Computed values

Q: What does DFT-r2SCAN give for a two-dimensional (2D) nanosheet of BiSbS3 [P21/m] (thickness 1 layer) (remark: doubtful)?
A: The directionally averaged hole effective mass (harmonic mean) is 0.740 m₀.

Q: What does DFT-PBEsol give for Ga5PAs2Sb2 [R3m]?
A: The E_form is -0.20 eV atom⁻¹.

Q: What does SCAN give for Ta2Se3S2 [C2/m] (remark: doubtful: it includes the strain energy of another functional's geometry)?
A: The E_form is -0.73 eV atom⁻¹.

Task: estimate the DFT-PBE result for HfNbO4 [P21/c].
Answer: shortest interatomic distance 2.048 Å